Relaxed structures from a DFT study of interstitial As at the 30° Shockley partial in Si (Fd-3m)

They can include metastable forms and reference structures, such as a clean host or a free molecule. Learned potentials proposed many of the starting structures, and made any amorphous part.

The defect in the dipole's cell (AsSi576, charge -1), relaxed in r2SCAN:
577
Lattice="20.5541 -18.8822 0.9265 19.5229 18.8822 -0.7957 0 0 15.3992" pbc="T T T"
Si 11.992 9.035 -0.315
Si 27.563 9.827 -0.261
Si 25.378 6.672 -0.168
Si 25.358 9.02 -0.181
Si 14.235 9.807 -0.203
Si 14.263 12.171 -0.183
Si 16.547 3.53 -0.081
Si 23.219 3.53 -0.062
Si 16.498 5.886 -0.149
Si 23.167 5.882 -0.119
Si 18.723 6.666 -0.12
Si 18.706 9.023 -0.139
Si 20.93 9.807 -0.134
Si 20.941 12.163 -0.11
Si 16.505 12.951 -0.121
Si 23.161 12.951 -0.134
Si 16.573 15.31 -0.056
Si 23.2 15.307 -0.072
Si 21.012 2.74 -0.04
Si 18.814 16.106 -0.028
Si 12.379 -0.413 0.14
Si 18.905 -0.401 0.086
Si 14.548 0.388 0.07
Si 21.107 0.385 0.069
As 31.142 0.114 0.173
Si 12.422 -2.781 0.266
Si 25.76 -2.736 0.26
Si 28.104 -6.64 0.412
Si 10.288 -6.039 0.435
Si 10.285 -3.73 0.435
Si 30.335 -5.789 0.525
Si 30.37 -3.369 0.459
Si 8.047 -6.725 0.556
Si 5.883 -2.77 0.667
Si 32.699 -2.786 0.804
Si 5.96 -0.389 0.843
Si 3.798 0.413 0.931
Si 33.183 -0.5 1.045
Si 39.575 -0.409 1.058
Si 37.386 0.389 1.09
Si 4.068 2.768 1.155
Si 6.335 3.535 1.239
Si 6.378 5.899 1.317
Si 33.084 3.558 1.416
Si 33.118 5.907 1.468
Si 8.626 6.654 1.519
Si 28.69 6.723 1.623
Si 28.68 9.058 1.638
Si 10.876 9.845 1.584
Si 9.189 -0.626 1.715
Si 10.949 2.695 1.68
Si 30.831 2.97 1.719
Si 13.134 5.881 1.682
Si 26.496 5.897 1.748
Si 15.358 9.027 1.737
Si 13.172 3.518 1.764
Si 26.533 3.544 1.805
Si 19.839 5.879 1.814
Si 15.366 6.666 1.76
Si 22.055 6.664 1.806
Si 22.036 9.016 1.788
Si 17.59 9.808 1.782
Si 24.252 9.801 1.752
Si 24.255 12.149 1.773
Si 17.611 12.167 1.807
Si 19.84 12.952 1.824
Si 17.675 2.741 1.867
Si 24.336 2.745 1.867
Si 19.891 3.525 1.874
Si 19.896 15.31 1.891
Si 22.121 16.108 1.877
Si 15.592 -0.403 2.044
Si 22.252 -0.4 1.99
Si 28.632 -0.334 2.031
Si 11.247 0.368 2.037
Si 17.795 0.388 2.008
Si 24.451 0.391 1.962
Si 17.971 -16.122 2.077
Si 20.194 -15.321 2.066
Si 20.241 -12.964 2.143
Si 20.175 -3.539 2.116
Si 15.723 -2.758 2.129
Si 22.391 -2.753 2.124
Si 15.807 -12.177 2.193
Si 22.47 -12.176 2.163
Si 15.814 -9.825 2.225
Si 22.488 -9.816 2.195
Si 18.03 -9.036 2.189
Si 24.72 -9.032 2.244
Si 18.011 -6.681 2.179
Si 24.713 -6.668 2.226
Si 13.569 -5.912 2.241
Si 20.228 -5.895 2.171
Si 13.527 -3.558 2.192
Si 26.914 -3.504 2.228
Si 11.383 -9.073 2.348
Si 26.944 -5.871 2.305
Si 9.173 -2.885 2.326
Si 29.133 -2.644 2.31
Si 29.201 -9.846 2.404
Si 11.374 -6.734 2.37
Si 30.593 0.776 2.363
Si 31.449 -6.659 2.468
Si 6.943 -5.954 2.499
Si 6.964 -3.616 2.543
Si 33.707 -5.94 2.674
Si 33.774 -3.589 2.743
Si 7.262 0.368 2.691
Si 36.021 -2.78 2.802
Si 2.733 -0.406 2.85
Si 0.546 0.398 2.898
Si 36.249 -0.413 2.991
Si 34.07 0.403 3.073
Si 7.48 2.709 3.147
Si 34.188 2.767 3.295
Si 32.018 6.702 3.418
Si 9.748 3.436 3.536
Si 9.752 5.828 3.478
Si 11.992 9.03 3.536
Si 29.74 3.782 3.613
Si 29.76 6.073 3.585
Si 11.987 6.65 3.581
Si 27.576 9.816 3.591
Si 14.315 2.735 3.73
Si 16.493 5.881 3.702
Si 23.175 5.882 3.73
Si 18.718 6.664 3.73
Si 25.385 6.677 3.68
Si 18.706 9.021 3.71
Si 25.364 9.026 3.668
Si 14.236 9.8 3.657
Si 20.93 9.807 3.715
Si 14.26 12.163 3.68
Si 20.948 12.164 3.738
Si 16.498 12.952 3.733
Si 23.17 12.952 3.713
Si 21.016 2.741 3.81
Si 27.616 2.786 3.751
Si 16.541 3.524 3.771
Si 23.222 3.529 3.789
Si 16.557 15.314 3.802
Si 23.222 15.31 3.773
Si 18.796 16.105 3.828
Si 18.943 -0.4 3.926
Si 21.143 0.387 3.913
Si 27.569 0.418 3.938
Si 21.28 -16.115 3.985
Si 16.878 -15.321 4.024
Si 23.521 -15.318 4.014
Si 19.052 -2.754 4.031
Si 12.227 -0.431 4.045
Si 25.431 -0.4 3.971
Si 14.437 0.385 3.95
Si 16.911 -12.966 4.099
Si 23.576 -12.959 4.091
Si 19.131 -12.177 4.076
Si 19.142 -9.82 4.11
Si 21.365 -9.035 4.116
Si 21.346 -6.679 4.105
Si 16.899 -5.898 4.105
Si 23.571 -5.897 4.135
Si 16.846 -3.545 4.054
Si 23.519 -3.542 4.073
Si 12.417 -2.778 4.122
Si 25.736 -2.741 4.117
Si 25.818 -12.182 4.159
Si 12.504 -9.846 4.242
Si 25.844 -9.814 4.183
Si 14.708 -9.038 4.16
Si 14.69 -6.688 4.154
Si 28.084 -9.031 4.301
Si 28.092 -6.65 4.255
Si 10.245 -5.919 4.292
Si 10.228 -3.558 4.297
Si 30.334 -3.438 4.288
Si 8.044 -6.723 4.408
Si 30.33 -5.829 4.352
Si 5.925 -2.79 4.509
Si 32.627 -2.743 4.636
Si 6.143 -0.428 4.63
Si 3.937 0.394 4.734
Si 30.885 0.596 4.758
Si 39.49 -0.407 4.928
Si 32.952 -0.407 4.979
Si 37.29 0.392 4.972
Si 4.088 2.758 4.994
Si 6.349 3.524 5.072
Si 33.118 3.603 5.248
Si 6.386 5.893 5.158
Si 33.129 5.94 5.321
Si 30.91 2.863 5.393
Si 8.631 6.652 5.363
Si 10.875 9.849 5.432
Si 10.923 2.68 5.545
Si 13.126 5.868 5.536
Si 28.674 6.756 5.539
Si 28.674 9.083 5.524
Si 13.158 3.501 5.618
Si 26.483 5.912 5.612
Si 15.362 6.653 5.613
Si 15.359 9.014 5.588
Si 22.036 9.015 5.636
Si 17.59 9.803 5.63
Si 24.251 9.799 5.602
Si 24.252 12.146 5.626
Si 28.936 -0.357 5.731
Si 17.678 2.741 5.714
Si 24.32 2.749 5.733
Si 19.893 3.526 5.723
Si 26.514 3.561 5.667
Si 19.841 5.88 5.661
Si 22.057 6.663 5.653
Si 17.614 12.163 5.651
Si 19.844 12.951 5.669
Si 19.904 15.309 5.731
Si 22.131 16.109 5.715
Si 15.625 -0.404 5.85
Si 17.819 0.389 5.831
Si 17.948 -16.122 5.936
Si 20.178 -15.322 5.922
Si 22.201 -0.404 5.885
Si 24.381 0.395 5.883
Si 20.231 -12.964 5.995
Si 15.818 -12.165 6.041
Si 22.462 -12.174 6.015
Si 22.484 -9.815 6.045
Si 18.033 -9.032 6.041
Si 18.009 -6.679 6.033
Si 20.226 -5.895 6.024
Si 13.533 -3.561 6.041
Si 20.169 -3.541 5.971
Si 15.729 -2.758 5.971
Si 22.382 -2.755 5.98
Si 11.096 0.348 5.986
Si 15.818 -9.816 6.076
Si 24.718 -9.032 6.096
Si 24.711 -6.669 6.075
Si 13.575 -5.913 6.084
Si 26.91 -3.509 6.074
Si 29.145 -2.689 6.145
Si 11.384 -9.073 6.174
Si 11.379 -6.737 6.172
Si 26.945 -5.877 6.153
Si 29.201 -9.846 6.252
Si 31.443 -6.65 6.319
Si 9.15 -2.877 6.303
Si 6.938 -5.957 6.355
Si 6.949 -3.621 6.42
Si 33.693 -5.898 6.513
Si 33.729 -3.528 6.586
Si 2.783 -0.403 6.638
Si 7.11 0.398 6.638
Si 35.996 -2.768 6.658
Si 0.588 0.398 6.693
Si 36.155 -0.402 6.892
Si 9.153 -0.624 6.956
Si 33.942 0.412 6.992
Si 7.454 2.729 7.015
Si 34.152 2.774 7.154
Si 9.746 5.835 7.331
Si 32.023 6.709 7.272
Si 9.735 3.446 7.391
Si 29.841 3.548 7.4
Si 29.82 5.909 7.398
Si 11.984 6.654 7.43
Si 11.992 9.034 7.383
Si 25.371 6.68 7.539
Si 25.356 9.027 7.523
Si 14.234 9.809 7.494
Si 27.558 9.84 7.452
Si 14.261 12.176 7.511
Si 14.328 2.735 7.578
Si 27.647 2.771 7.573
Si 16.547 3.527 7.619
Si 23.211 3.534 7.648
Si 16.499 5.881 7.551
Si 23.163 5.886 7.585
Si 18.722 6.665 7.579
Si 18.708 9.021 7.558
Si 20.931 9.805 7.564
Si 20.945 12.161 7.586
Si 16.505 12.951 7.574
Si 23.163 12.95 7.563
Si 16.566 15.311 7.638
Si 23.205 15.306 7.623
Si 27.82 0.423 7.667
Si 21.005 2.74 7.666
Si 18.81 16.105 7.668
Si 21.29 -16.116 7.825
Si 12.38 -0.413 7.841
Si 18.892 -0.402 7.795
Si 25.611 -0.392 7.758
Si 14.549 0.388 7.771
Si 21.088 0.386 7.786
Si 16.856 -15.325 7.884
Si 23.53 -15.322 7.852
Si 23.58 -12.962 7.933
Si 19.127 -12.179 7.929
Si 16.836 -3.543 7.907
Si 23.527 -3.534 7.922
Si 19.042 -2.755 7.885
Si 16.904 -12.967 7.954
Si 25.823 -12.189 8.003
Si 19.142 -9.821 7.961
Si 25.845 -9.82 8.031
Si 14.704 -9.04 8.012
Si 21.366 -9.034 7.968
Si 14.68 -6.69 8.008
Si 21.352 -6.676 7.955
Si 16.889 -5.897 7.958
Si 23.578 -5.892 7.985
Si 12.424 -2.781 7.966
Si 25.752 -2.743 7.964
Si 12.489 -9.826 8.095
Si 28.087 -6.654 8.108
Si 10.289 -6.038 8.136
Si 10.287 -3.73 8.135
Si 28.083 -9.035 8.15
Si 30.323 -5.829 8.209
Si 30.324 -3.437 8.152
Si 8.045 -6.715 8.262
Si 5.887 -2.769 8.363
Si 32.603 -2.718 8.517
Si 5.972 -0.388 8.529
Si 3.815 0.415 8.61
Si 39.565 -0.408 8.739
Si 37.371 0.393 8.776
Si 32.822 -0.372 8.942
Si 4.072 2.769 8.851
Si 6.338 3.535 8.936
Si 6.379 5.9 9.016
Si 33.111 3.598 9.129
Si 33.129 5.938 9.177
Si 8.627 6.654 9.218
Si 28.696 6.715 9.324
Si 28.684 9.054 9.339
Si 10.877 9.847 9.281
Si 9.19 -0.624 9.412
Si 10.95 2.696 9.38
Si 30.899 2.876 9.368
Si 13.134 5.883 9.382
Si 26.497 5.9 9.446
Si 15.36 9.024 9.43
Si 13.171 3.519 9.464
Si 26.543 3.548 9.506
Si 19.836 5.881 9.515
Si 15.367 6.664 9.457
Si 22.051 6.667 9.508
Si 22.034 9.02 9.49
Si 17.592 9.805 9.478
Si 24.249 9.806 9.455
Si 17.616 12.163 9.498
Si 24.253 12.154 9.474
Si 19.845 12.95 9.518
Si 17.672 2.74 9.569
Si 24.344 2.746 9.567
Si 19.886 3.527 9.578
Si 19.905 15.307 9.58
Si 22.129 16.108 9.569
Si 15.586 -0.404 9.748
Si 22.259 -0.4 9.692
Si 28.825 -0.365 9.666
Si 11.247 0.369 9.736
Si 17.786 0.388 9.715
Si 24.463 0.391 9.665
Si 17.965 -16.121 9.778
Si 20.191 -15.321 9.765
Si 20.238 -12.964 9.843
Si 20.175 -3.538 9.817
Si 15.722 -2.758 9.831
Si 22.391 -2.753 9.827
Si 15.818 -12.165 9.898
Si 22.468 -12.177 9.862
Si 15.819 -9.816 9.926
Si 22.486 -9.817 9.895
Si 18.035 -9.031 9.89
Si 24.719 -9.035 9.945
Si 18.013 -6.678 9.879
Si 24.71 -6.673 9.927
Si 13.569 -5.912 9.942
Si 20.23 -5.892 9.872
Si 13.526 -3.558 9.893
Si 26.903 -3.517 9.93
Si 26.941 -5.882 10.008
Si 9.174 -2.884 10.026
Si 29.129 -2.693 10.014
Si 30.901 0.612 9.961
Si 29.201 -9.845 10.104
Si 11.386 -9.073 10.051
Si 11.374 -6.734 10.072
Si 31.451 -6.652 10.168
Si 6.94 -5.946 10.203
Si 6.963 -3.61 10.244
Si 33.705 -5.908 10.353
Si 33.753 -3.544 10.423
Si 7.262 0.369 10.389
Si 36.025 -2.779 10.498
Si 2.765 -0.406 10.524
Si 0.591 0.401 10.556
Si 36.311 -0.423 10.693
Si 34.141 0.376 10.784
Si 7.48 2.71 10.845
Si 34.2 2.753 11.001
Si 32.025 6.702 11.128
Si 9.748 3.438 11.235
Si 9.752 5.83 11.178
Si 11.991 9.038 11.237
Si 29.801 3.705 11.278
Si 29.783 6.015 11.258
Si 11.986 6.656 11.28
Si 14.237 9.804 11.343
Si 27.577 9.815 11.287
Si 14.313 2.736 11.431
Si 27.651 2.772 11.429
Si 16.491 5.883 11.402
Si 23.175 5.884 11.428
Si 18.716 6.666 11.431
Si 25.385 6.679 11.377
Si 18.705 9.023 11.409
Si 25.364 9.027 11.367
Si 20.928 9.809 11.416
Si 14.265 12.168 11.358
Si 20.947 12.166 11.438
Si 16.508 12.944 11.423
Si 23.169 12.955 11.414
Si 21.019 2.742 11.508
Si 16.538 3.525 11.472
Si 23.226 3.531 11.486
Si 16.578 15.301 11.486
Si 23.222 15.312 11.472
Si 18.815 16.103 11.515
Si 18.944 -0.4 11.626
Si 25.524 -0.392 11.631
Si 21.144 0.388 11.609
Si 27.699 0.408 11.57
Si 21.289 -16.113 11.678
Si 16.884 -15.322 11.731
Si 23.526 -15.315 11.71
Si 19.052 -2.753 11.732
Si 12.222 -0.431 11.748
Si 14.431 0.385 11.653
Si 16.915 -12.965 11.804
Si 23.58 -12.957 11.789
Si 19.135 -12.175 11.778
Si 19.144 -9.818 11.811
Si 21.368 -9.033 11.817
Si 21.351 -6.676 11.805
Si 16.9 -5.898 11.806
Si 23.577 -5.894 11.837
Si 16.846 -3.545 11.755
Si 23.527 -3.537 11.773
Si 12.415 -2.777 11.823
Si 25.747 -2.739 11.82
Si 25.821 -12.18 11.858
Si 12.507 -9.847 11.946
Si 25.846 -9.812 11.884
Si 14.71 -9.037 11.863
Si 14.691 -6.688 11.855
Si 28.086 -9.029 12.002
Si 28.096 -6.648 11.96
Si 10.245 -5.918 11.992
Si 10.226 -3.557 11.998
Si 30.349 -3.44 12
Si 8.043 -6.722 12.106
Si 30.337 -5.829 12.059
Si 5.923 -2.786 12.21
Si 32.647 -2.744 12.347
Si 6.141 -0.425 12.331
Si 3.936 0.396 12.432
Si 30.962 0.59 12.42
Si 39.592 -0.413 12.589
Si 37.434 0.399 12.609
Si 33.033 -0.421 12.691
Si 4.089 2.76 12.693
Si 6.35 3.526 12.771
Si 6.388 5.895 12.858
Si 33.133 3.579 12.962
Si 33.135 5.923 13.028
Si 30.933 2.83 13.116
Si 8.632 6.655 13.064
Si 10.876 9.859 13.135
Si 10.921 2.682 13.245
Si 13.124 5.872 13.235
Si 28.686 6.73 13.211
Si 28.681 9.063 13.206
Si 13.155 3.503 13.318
Si 26.534 3.553 13.349
Si 26.491 5.903 13.299
Si 15.359 6.659 13.31
Si 15.356 9.021 13.283
Si 22.035 9.017 13.336
Si 17.59 9.804 13.331
Si 24.25 9.799 13.302
Si 24.25 12.147 13.327
Si 29.001 -0.355 13.426
Si 17.679 2.743 13.413
Si 24.337 2.748 13.419
Si 19.894 3.527 13.421
Si 19.841 5.881 13.361
Si 22.057 6.664 13.352
Si 17.614 12.163 13.352
Si 19.844 12.953 13.37
Si 19.905 15.31 13.431
Si 22.132 16.111 13.416
Si 15.626 -0.404 13.549
Si 17.819 0.39 13.53
Si 24.424 0.394 13.543
Si 17.974 -16.118 13.633
Si 20.194 -15.315 13.619
Si 22.232 -0.402 13.562
Si 20.241 -12.959 13.695
Si 15.82 -12.168 13.745
Si 22.469 -12.169 13.715
Si 22.49 -9.81 13.746
Si 18.034 -9.032 13.741
Si 18.012 -6.679 13.733
Si 20.228 -5.894 13.724
Si 13.533 -3.561 13.741
Si 20.173 -3.539 13.669
Si 15.728 -2.758 13.671
Si 22.388 -2.754 13.678
Si 11.089 0.349 13.687
Si 15.819 -9.818 13.777
Si 24.723 -9.026 13.797
Si 24.721 -6.663 13.777
Si 13.574 -5.914 13.784
Si 26.933 -3.5 13.774
Si 11.385 -9.075 13.874
Si 11.378 -6.738 13.871
Si 26.955 -5.868 13.858
Si 29.172 -2.675 13.857
Si 29.204 -9.842 13.954
Si 31.447 -6.637 14.033
Si 9.146 -2.875 14.004
Si 6.936 -5.957 14.054
Si 6.946 -3.62 14.121
Si 33.712 -5.918 14.2
Si 33.781 -3.563 14.265
Si 36.044 -2.776 14.339
Si 2.792 -0.402 14.346
Si 7.099 0.398 14.346
Si 0.601 0.399 14.402
Si 36.377 -0.425 14.5
Si 34.227 0.369 14.586
Si 9.145 -0.622 14.66
Si 7.451 2.728 14.717
Si 34.176 2.727 14.859
Si 9.745 5.835 15.031
Si 32.017 6.702 14.969
Si 9.733 3.447 15.092
Si 29.83 3.556 15.101
Si 29.808 5.912 15.092
Si 11.983 6.655 15.13
Si 27.801 0.428 15.341
Si 14.328 2.736 15.276
Si 27.641 2.772 15.27
Si 25.601 -0.386 15.445
Si 21.297 -16.114 15.525
Si 16.863 -15.331 15.582
Si 23.535 -15.32 15.553
Si 23.585 -12.96 15.634
Si 19.131 -12.178 15.629
Si 16.838 -3.543 15.606
Si 23.535 -3.531 15.62
Si 19.045 -2.754 15.582
Si 16.911 -12.973 15.654
Si 25.826 -12.185 15.703
Si 19.145 -9.821 15.661
Si 25.85 -9.814 15.731
Si 14.702 -9.042 15.712
Si 21.368 -9.032 15.668
Si 14.68 -6.692 15.707
Si 21.355 -6.675 15.654
Si 16.89 -5.897 15.656
Si 23.581 -5.889 15.684
Si 12.489 -9.833 15.794
Si 28.088 -9.024 15.851
